First-principles data

At the HSE06 level, PbCdSe2 in Pmc21 shows an atomic volume of 33.5 Å3/atom.

According to MS0, FeNiP in #189 (+5.4% shear, axes [11-20] and [0001]) has a mean density of states in a window of roughly ±0.2 eV centred on EF of 0.363 states/eV per atom, a spin polarization near EF of 9.69 % and a maximum atom-resolved spin moment of 1.871 Bohr magnetons.

At the HSE06 level, Si4CGe3 in P-4m2 shows a lowest zone-center optical phonon frequency (negative if imaginary) of 88.92 cm^-1.

According to HSE06, Be3ZnSe4 in #215 (+1.5% (110) biaxial strain) has a computed E_gap of 3.51 eV.

According to SevenNet-l3i5 (machine-learned potential), Mg2Ga2O5 in #160 (remark: without LO-TO splitting) has a highest-frequency Γ mode without LO–TO splitting of 634 cm^-1.

According to optB86b-vdW, W6RuCo in #200 has an atomic volume of 14.9 Å3/atom.

According to r2SCAN, CsKAg2O4 in #5 (-3% (001) biaxial strain) has a unit cell dimension a of 6.763 Å, a unit-cell edge length b of 9.204 Å, a c-axis length of 5.819 Å, a density of 4.325 g/cm³, a mean nearest-neighbour distance of 2.195 Å and a smallest first-neighbour distance of silver of 1.990 Å.

According to PBEsol, Cd4SSeTe2 in #121 (fixed Hg4SSeTe2 cell) has a computed E_gap of 0.40 eV.

According to PBEsol, CaPdGeSi2 in #107 has an elastic stiffness c33 of 148.2 GPa, an elastic stiffness c44 of 41.61 GPa, a polycrystalline Poisson's ratio ν (Hill average) of 0.344, an isotropic aggregate VP of 5.225 km/s, a shear sound speed (polycrystalline) of 2.545 km/s and an elastic-constant Debye temperature TD of 324.4 K.

At the PBEsol level, Bi2SeO6 in #68 shows an εs of 36.4.

According to r2SCAN, ReIr3 in #194 (remark: doubtful) has a mean density of states in a window of roughly ±0.2 eV centred on EF of 0.755 states/eV per atom.

According to PBEsol, Li4CdN2 in #166 has an atomic volume of 10.9 Å3/atom.